DFT results

PBEsol+D3 gives Na3Cu3P2Se7S (P1) (remark: doubtful: it includes the strain energy of another functional's geometry) an enthalpy of formation of -0.4 eV atom⁻¹.

DFT (LDA) predicts that lithium at the copper position (Li_{Cu}) (site 2 of 3) in AuCu2Sn (Amm2, orthorhombic) (x_Li = 6.25%) has a density of states within about 0.4 eV of the Fermi energy of 0.293 states/eV per atom.